First-principles data

| crystal | system | functional | remark | BE(Co 2p3/2) relative to the Fermi edge with single-line experimental calibration [eV] |
|---|---|---|---|---|
| bare CoSi2(111), ending in a Si-Co-Si trilayer | surface Co atom (bonded to 7 Si, and to O and Ru of the adsorbate; 0.7 Å below the adsorbate-free surface's top heavy atom) beside reacted RuO4 (split into O3Ru (on Co and Si) and O (on Co and Si)), coverage 0.91 per nm² | r2SCAN ΔSCF on r2SCAN+rVV10 geometries | its lab check passed, but had no case like this; its calibration, in a metal, may not carry over; other products may be lower | 778.08 |
| bare Co(0001) | surface Co atom (bonded to 9 Co, and to I and Hf of the adsorbate; level with the adsorbate-free surface's top heavy atom; one of 2 alike) beside intact adsorbed HfI4, coverage 1.19 per nm² | RPBE ΔSCF on r2SCAN+rVV10 geometries | its lab check passed, but had no case like this; its calibration, in a metal, may not carry over; about the mean of a spin-split line | 778.13 |